DFT results

Formula; Space group; Method; Atomic volume [Å³/atom]
tetragonal AgPbSeF; P4/nmm, no. 129; DFT-r2SCAN; 20.3